Calculated properties

formula	system	functional	remark	nuclear quadrupole coupling constant C_Q of ²H [MHz]	quadrupolar asymmetry parameter ηQ
low-density amorphous InGaZnO4 (4.75 g/cm³)	H atom (of a hydroxyl; nearest O at 0.980 and 2.08 Å; its O has In at 2.22 Å (which has 5 O), In at 2.27 Å (5 O), In at 2.33 Å (5 O)) at an O vacancy holding two H (charge +2; as one H on metal and a hydroxyl; the missing O was bonded to 2 In, 1 Ga and 1 Zn; nearest metals Ga at 1.9 Å, In at 2.2 Å, In at 2.6 Å, Zn at 2.6 Å and Zn at 3.5 Å)	r2SCAN	such values missed their lab check, which had only other elements; a learned potential made the glass	0.256	0.07